Calculated properties

formula; space group; system; theory; remark; Fermi contact term for ⁶⁹Ga [MHz]; dipolar hyperfine coupling T(⁶⁹Ga) (A∥ = A_iso + 2T) [MHz]
wurtzite GaN; P63mc; Mn on Ga's site next to interstitial H, charge 0, spin 5/2, about C3v symmetry, nucleus: Ga with 4 N at 1.93 to 2.00 Å, 2.73 Å from the atom with the most spin, mean of 3 alike; PBEsol on HSE06 geometries; the isotropic part lacks core polarization; 4.83; 0.68